Task: estimate the r2SCAN+rVV10 result for an orthorhombic (Pca2_1) HfO₂(001) ferroelectric capacitor with Ti-terminated TiN(111) electrodes at zero bias (8 cation planes thick, rock-salt TiN strained to fit the film, abrupt single-domain model, polarization counted from cubic fluorite, with 1/2 F added for each outermost cation at its top interface, polarized away from the top interface, at the interface that the polarization points away from) (remark: not checked against measurements).
Answer: z(outermost O) − z(outermost cations) in the film (z pointing outward) 1.79 Å

Task: estimate the r2SCAN+rVV10 result for a zero-bias MIM junction of FE ZrO₂(001) (Pca2_1) with Mo(110) on both sides (8 cation planes thick, bcc Mo strained to fit the film, abrupt single-domain model, polarization counted from cubic fluorite, with 1/2 N added for each outermost cation at its top interface, polarized toward the top interface, at the interface that the polarization points toward) (remark: not checked against measurements; the film reconstructed here).
Answer: z(outermost O) − z(outermost cations) in the film (z pointing outward) 0.97 Å